Calculated properties

r2SCAN run on Ru2Co3 intermetallic [#156] finished: density of states N(E) averaged over approximately EF ± 0.4 eV = 0.950 states/eV per atom, DOS spin polarization near EF = -35.73 %, largest atomic spin magnetic moment = 1.924 μB
HSE06 run on Cu4In3AlSe8 (copper indium aluminum selenide) [#1], Pb replacing In (site 1 of 3), site fraction 1/6 finished: substitution energy E_sub = 1.62 eV
PBEsol run on Cd2HgZn3Se6 (cadmium mercury zinc selenide) [#156] finished: enthalpy of formation = -0.53 eV atom⁻¹
r2SCAN+rVV10 run on Mg3ScNi4 intermetallic [#123], (1 1 0) slab, 8.7 Å slab finished: density of states N(E) averaged over approximately EF ± 0.2 eV = 0.459 states/eV per atom
PBEsol run on CaCu2Zn2 [I4/mmm], (100) surface, 4.1 Å film finished: surface energy = 1.01 J/m²
r2SCAN run on Mg2CaP2O8 [#147] finished: conduction-band effective mass = 0.51 m_0
HSE06 run on Cu2Al3 intermetallic [#164], Ca replacing Cu, site fraction 1/12 (remark: doubtful: it includes the strain energy of another functional's geometry) finished: substitution energy E_sub = 1.30 eV
vdW-DF2 run on Sr3Zn11 intermetallic [#12], neutral interstitial O, Sr-rich case, periodic cell with 28 atoms (remark: doubtful: it includes the strain energy of another functional's geometry) finished: formation energy E_f = -3.45 eV
rev-vdW-DF2 run on SbSeO [#5], sheet, 3-layer-thick film finished: theoretical direct gap Eg,dir = 1.230 eV
BEEF-vdW run on BaMnFeP2 (barium manganese iron phosphide) [#119], (1 0 0) slab, 7.6 Å slab finished: net spin moment = 0.84 Bohr magnetons per atom
r2SCAN run on Ni7Si3 [C2/m] finished: shortest interatomic contact = 2.287 Å
HSE06 run on SnSi2Se6 [C2/c] finished: mean interatomic distance between silicon and its 4 nearest neighbouring atoms = 2.282 Å
rev-vdW-DF2 run on NiTeO [#129] finished: density of states N(E) averaged over approximately EF ± 0.4 eV = 0.774 states/eV per atom
r2SCAN run on Ba4BO7 [#1], middle dopant–dopant configuration finished: energy of the pair relative to the two isolated defects = -0.734 eV
PBEsol run on CsAlTe2 [C2/c] finished: enthalpy of formation = -0.81 eV atom⁻¹
SCAN run on WCr4 intermetallic [#87], neutral interstitial O, 25-atom simulation cell finished: density of states N(E) averaged over approximately EF ± 0.4 eV = 0.761 states/eV per atom
HLE17 run on Zn2NBr [Pna21], C substituting for N, 1 in 8 finished: cell spin magnetic moment = 0.995 μB, largest atomic spin magnetic moment = 0.434 μB
PBEsol run on Ta2Re4W intermetallic [#12] finished: enthalpy of formation = -0.08 eV atom⁻¹
MS1 run on TmH3 (thulium hydride) [#194] (remark: doubtful: it includes the strain energy of another functional's geometry) finished: enthalpy of formation = -0.63 eV atom⁻¹
PBEsol run on MnIrSi2 (manganese iridium silicide) [#12] finished: elastic Debye temperature θD = 468.7 K
HSE06 run on HPbOI [#12], sheet, 3-layer-thick film finished: theoretical direct gap Eg,dir = 2.947 eV
PBEsol+DMFT run on InCoTiS3 [P21/m] finished: largest persistent d-electron local moment in the paramagnet = 1.143 μB, largest instantaneous d-shell magnetic moment = 1.705 μB
PBEsol run on FeCo2Ni4 intermetallic [#8] finished: net spin moment = 1.19 Bohr magnetons per atom
PET-MAD-S 1.6 (machine-learned potential) run on Ti2WAl intermetallic [#123], (1 1 0) slab, 9.1 Å slab finished: surface energy = 2.35 J/m²
OFR2 run on TaNi4Cu [F-43m], neutral Cu vacancy, 24-atom cell finished: density of states N(E) averaged over approximately EF ± 0.4 eV = 0.730 states/eV per atom
HSE06 run on LaTaO4 [I41/a], (101) surface, 9.7 Å film finished: ionisation energy = 6.26 eV
r2SCAN run on In6Ga2Bi [C2/m] (remark: doubtful) finished: density of states N(E) averaged over approximately EF ± 0.2 eV = 0.413 states/eV per atom
r2SCAN+D3(BJ)-ATM+SOC run on TaTi3C4 [Cmmm], neutral Ti vacancy (site 1 of 2), 32-atom cell, from the pure elements (remark: doubtful: it includes the strain energy of another functional's geometry) finished: formation energy E_f = 8.33 eV
LDA run on KAuTe2 (potassium gold telluride) [#127], (1 0 0) slab, 16.1 Å slab (remark: doubtful: it includes the strain energy of another functional's geometry) finished: surface energy = 0.22 J/m²
PET-OMat-S (machine-learned potential) run on Hf4CuGaC2 (hafnium copper gallium carbide) [#187], Zn replacing Cu, site fraction 1/4 finished: substitution energy E_sub = -0.36 eV
PET-OMAD-S (machine-learned potential) run on RhGaSb (rhodium gallium antimonide) [#216], neutral missing Sb atom, 24-atom supercell, elemental reference states finished: formation energy E_f = 2.08 eV
HSE06 run on AuAg7 intermetallic [#225] finished: density of states N(E) averaged over approximately EF ± 0.4 eV = 0.237 states/eV per atom